{"compound": "NaGaS2", "space_group": "I-42d", "system": "at the lattice parameters of AgGaS2", "method": "PET-OMat-S (machine-learned potential)", "G_Hill [GPa]": 6.35, "VRH-averaged elastic modulus E [GPa]": 18.39, "stiffness matrix element C11 [GPa]": 75.94, "stiffness matrix element C12 [GPa]": 56.56, "stiffness matrix element C13 [GPa]": 54.93, "stiffness matrix element C33 [GPa]": 61.35}